- amorphous SiO2 with 4.1 OH per nm², reaction (O)2BCl* + H2O → (O)2B(OH)* + HCl (co-reactant's ligand exchange; following O-H* + BCl3 → O-BCl2* + HCl and then O-H* + O-BCl2* → (O)2BCl* + HCl; the grafted B is bonded to two O of the surface), 1.45 nm² cell: transition-state theory on HSE06-D3(BJ)//r²SCAN+rVV10 with a ωB97M-V cluster correction (remark: r2SCAN+rVV10 missed its lab check on barriers; one patch of a glass that a learned potential made) log10 of the reaction rate per free site (s⁻¹) from the gas phase at 1 Torr and 100 °C -1.0, log10 of the reaction rate per free site (s⁻¹) from the gas phase at 1 Torr and 200 °C -0.7, log10 of the reaction rate per free site (s⁻¹) from the gas phase at 1 Torr and 300 °C -0.5, log10 of the reaction rate per free site (s⁻¹) from the gas phase at 1 Torr and 400 °C -0.4, lg(k/s⁻¹) for passage over the barrier from the adsorbed state at 100 °C 6.4, lg(k/s⁻¹) for passage over the barrier from the adsorbed state at 200 °C 7.6
- hydroxylated β-Ga2O3(010) with 5.8 terminal and 5.8 bridging OH/nm², reaction OH* + MeOH → OMe* + H2O (surface group's replacement), surface cell area 1.37 nm²: transition-state theory on r²SCAN+rVV10 (remark: not checked against measurements; the barrier may be largely the molecule's release from another site; the products lie above the transition state) log10 of the reaction rate per free site in s⁻¹ from the gas at 1 Torr and 200 °C 4.7, log10 of the reaction rate per free site in s⁻¹ from the gas at 1 Torr and 300 °C 4.1, log10 of the reaction rate per free site in s⁻¹ from the gas at 1 Torr and 400 °C 3.6, common logarithm of the rate constant in s⁻¹ for the adsorbed reactant to cross the barrier at 100 °C 4.5, common logarithm of the rate constant in s⁻¹ for the adsorbed reactant to cross the barrier at 200 °C 6.2, common logarithm of the rate constant in s⁻¹ for the adsorbed reactant to cross the barrier at 300 °C 7.3
- clean (100) surface of NiO, etch step CCl4(g) → CCl3 (on 2 Ni) + Cl (on 1 Ni), where the CCl3 is held only through its Cl, with no bond from its C to the surface (CCl4 breaking its C-Cl bond), surface unit cell of 1.38 nm²: transition-state theory on HSE06-D3(BJ)//r²SCAN+rVV10 (remark: not checked against measurements; a spin crossing wasn't calculated; no Hubbard U) log10 of the reaction rate per free site (s⁻¹) from the gas at 1 Torr and 25 °C -11.0, log10 of the reaction rate per free site (s⁻¹) from the gas at 1 Torr and 250 °C -5.3, log10 of the reaction rate per free site (s⁻¹) from the gas at 1 Torr and 600 °C -2.0, lg(k/s⁻¹) at 25 °C, reactant already adsorbed -10.9, lg(k/s⁻¹) at 250 °C, reactant already adsorbed -0.4, lg(k/s⁻¹) at 600 °C, reactant already adsorbed 5.2
- (2×1) Si(100) with one fluorine atom chemisorbed on each atom of the surface dimers, etch step (*Si)2(*SiF)SiF + CF2(g) → (*Si)(*SiF)SiF-CF2-*Si (CF2 inserting into the Si-Si back bond), 1.18 nm² supercell: transition-state theory on HSE06-D3(BJ)//r²SCAN+rVV10 (remark: r2SCAN+rVV10 missed its lab check on barriers; a barrierless path may exist; a lower path may exist) log10 of the reaction rate per free site in s⁻¹ from the gas phase at 1 Torr and 25 °C -3.1, log10 of the reaction rate per free site in s⁻¹ from the gas phase at 1 Torr and 250 °C -1.5, log10 of the reaction rate per free site in s⁻¹ from the gas phase at 1 Torr and 600 °C -0.4, log10 of the rate constant in s⁻¹ for passage from the adsorbed state through the TS at 25 °C 4.3, log10 of the rate constant in s⁻¹ for passage from the adsorbed state through the TS at 250 °C 7.2
- LiF(100), ligand transfer F* + SiI4 → I* + SiFI3, which hands I to a top Li atom (originally bonded to 5 F), surface unit cell of 1.18 nm²: transition-state theory on r²SCAN+rVV10 (remark: this method missed its lab check on barriers; the products lie above the transition state) log10 of the reaction rate per free site (s⁻¹) from the gas at 1 Torr and 150 °C -7.2, log10 of the reaction rate per free site (s⁻¹) from the gas at 1 Torr and 250 °C -5.8, log10 of the reaction rate per free site (s⁻¹) from the gas at 1 Torr and 350 °C -4.8, lg(k/s⁻¹) at 150 °C, reactant already adsorbed 0.1, lg(k/s⁻¹) at 250 °C, reactant already adsorbed 2.5, lg(k/s⁻¹) at 350 °C, reactant already adsorbed 4.1
- Ge(111) with one Br bonded to every outermost Ge atom, etch step (*Ge)3GeBr + HF(g) → (*Ge)3GeF + HBr(g) (HF replacing Br), surface unit cell of 1.25 nm²: transition-state theory on RPBE//r²SCAN+rVV10 (remark: r2SCAN+rVV10 missed its lab check on barriers; a higher saddle may lie on the way) log10 of the reaction rate per free site (s⁻¹) from the gas at 1 Torr and 25 °C -24.2, log10 of the reaction rate per free site (s⁻¹) from the gas at 1 Torr and 250 °C -12.7, log10 of the reaction rate per free site (s⁻¹) from the gas at 1 Torr and 600 °C -6.4
- bare rutile TiO2(110), reaction H2 → H* + H* (dissociative adsorption), 1.15 nm² cell: transition-state theory on HSE06-D3(BJ)//r²SCAN+rVV10 (remark: r2SCAN+rVV10 missed its lab check on barriers; sensitive to the slab's thickness) log10 of the reaction rate per free site in s⁻¹ from the gas at 1 Torr and 100 °C -4.8, log10 of the reaction rate per free site in s⁻¹ from the gas at 1 Torr and 200 °C -3.1, log10 of the reaction rate per free site in s⁻¹ from the gas at 1 Torr and 300 °C -2.0, log10 of the reaction rate per free site in s⁻¹ from the gas at 1 Torr and 400 °C -1.2, common logarithm of the rate constant in s⁻¹ for the adsorbed reactant to cross the barrier at 100 °C 1.6
- hydroxylated bixbyite In2O3(111), OH_br density = 3.4 nm⁻² (br = bridging), reaction O-Sn(tBu)(NMe2)2* + H2O → O-Sn(tBu)(NMe2)(OH)* + HNMe2 (co-reactant's ligand exchange; following O-H* + Sn(tBu)(NMe2)3 → O-Sn(tBu)(NMe2)2* + HNMe2; the grafted Sn is bonded to one O of the surface), surface cell area 1.78 nm²: transition-state theory on HSE06-D3(BJ)//r²SCAN+rVV10 (remark: r2SCAN+rVV10 missed its lab check on barriers; a higher saddle may lie on the way) log10 of the reaction rate per free site in s⁻¹ from the gas at 1 Torr and 100 °C -3.9, log10 of the reaction rate per free site in s⁻¹ from the gas at 1 Torr and 200 °C -2.7, log10 of the reaction rate per free site in s⁻¹ from the gas at 1 Torr and 300 °C -1.8, log10 of the reaction rate per free site in s⁻¹ from the gas at 1 Torr and 400 °C -1.2, common logarithm of the rate constant in s⁻¹ for the adsorbed reactant to cross the barrier at 100 °C -3.1, common logarithm of the rate constant in s⁻¹ for the adsorbed reactant to cross the barrier at 200 °C 0.1
- (-111) surface of monoclinic HfO2, hydroxylated with 2.3 terminal and 2.3 bridging OH per nm², reaction O-H* + Si2H6 → O-SiH3* + SiH4 (first ligand exchange), 1.31 nm² surface cell: transition-state theory on r²SCAN+rVV10 (remark: this method missed its lab check on barriers) log10 of the reaction rate per free site (s⁻¹) from the gas phase at 1 Torr and 100 °C -0.4, log10 of the reaction rate per free site (s⁻¹) from the gas phase at 1 Torr and 200 °C -0.2, log10 of the reaction rate per free site (s⁻¹) from the gas phase at 1 Torr and 300 °C 0.0, log10 of the reaction rate per free site (s⁻¹) from the gas phase at 1 Torr and 400 °C 0.1, lg(k/s⁻¹) for passage over the barrier from the adsorbed state at 100 °C 1.8, lg(k/s⁻¹) for passage over the barrier from the adsorbed state at 200 °C 3.9
- otherwise H-saturated Ge(001)(2×1), reaction SiHCl3(g) → SiHCl2* + Cl* (dissociative adsorption; SiHCl2 goes to the Ge atom and Cl to the Sn atom) at the two atoms of one dimer (bare Ge and bare Sn), surface cell area 2.56 nm²: transition-state theory on RPBE//r²SCAN+rVV10 (remark: r2SCAN+rVV10 missed its lab check on barriers) log10 of the reaction rate per free site in s⁻¹ from the gas at 1 Torr and 300 °C -7.3, log10 of the reaction rate per free site in s⁻¹ from the gas at 1 Torr and 400 °C -6.0, log10 of the reaction rate per free site in s⁻¹ from the gas at 1 Torr and 500 °C -5.1
- adsorbate-free MgO(100), reaction Si2Cl6 → SiCl3* + SiCl3* (dissociative adsorption; SiCl3 = trichlorosilyl), surface cell area 1.41 nm²: transition-state theory on r²SCAN+rVV10 (remark: this method missed its lab check on barriers) log10 of the reaction rate per free site in s⁻¹ from the gas at 1 Torr and 400 °C -1.8, lg(k/s⁻¹), path start → TS, at 100 °C 2.9, lg(k/s⁻¹), path start → TS, at 200 °C 4.8, lg(k/s⁻¹), path start → TS, at 300 °C 6.1, lg(k/s⁻¹), path start → TS, at 400 °C 7.0
- clean AlN (10-10), reaction GeH4(g) → GeH3* + H* (dissociative adsorption; GeH3 goes to the Al atom and H to the N atom) at two top atoms that face each other across a trough (bare Al and bare N), surface cell area 1.23 nm²: transition-state theory on ωB97M-V//r²SCAN+rVV10 (remark: r2SCAN+rVV10 missed its lab check on barriers) log10 of the reaction rate per free site in s⁻¹ from the gas at 1 Torr and 1100 °C 3.3, log10 of the reaction rate per free site in s⁻¹ from the gas at 1 Torr and 1350 °C 3.4, log10 of the reaction rate per free site in s⁻¹ from the gas at 1 Torr and 1600 °C 3.5, common logarithm of the rate constant in s⁻¹ for the adsorbed reactant to cross the barrier at 1100 °C 10.8, common logarithm of the rate constant in s⁻¹ for the adsorbed reactant to cross the barrier at 1350 °C 11.1, common logarithm of the rate constant in s⁻¹ for the adsorbed reactant to cross the barrier at 1600 °C 11.3